First-principles data

compound	symmetry	case	theory	HSE06+SOC band gap of the bands used (negative for band overlap) [eV]
Sn<sub>3</sub>As<sub>4</sub>	P-43m, #215	temperature: 900, bands: hse06, doping: 19	r2SCAN's bands fitted to HSE06's (with spin-orbit coupling)	1.09
alpha-GeTe	R3m	-	r2SCAN's bands fitted to HSE06's (with spin-orbit coupling)	0.61
Ca2ReAgH6	Fm-3m	temperature: 600, bands: hse06, doping: 21	r2SCAN's bands fitted to HSE06's (with spin-orbit coupling)	1.78
Ca2FePdH6	Fm-3m	temperature: 600, bands: hse06, doping: 21	r2SCAN's bands fitted to HSE06's (with spin-orbit coupling)	1.49
As<sub>2</sub>S<sub>3</sub> (diarsenic trisulfide)	Pnma, #62	temperature: 600, bands: hse06, doping: 21	r2SCAN's bands fitted to HSE06's (with spin-orbit coupling)	1.78
Cu3O	P42/nnm	temperature: 600, bands: hse06, doping: 21	r2SCAN's bands fitted to HSE06's (with spin-orbit coupling)	0.95
AgCu<sub>3</sub>O<sub>2</sub>	R-3m, #166	temperature: 900, bands: hse06, doping: 19	r2SCAN's bands fitted to HSE06's (with spin-orbit coupling)	1.82
Na<sub>2</sub>AuP	Cmcm, #63	temperature: 600, bands: hse06, doping: 19	r2SCAN's bands fitted to HSE06's (with spin-orbit coupling)	0.68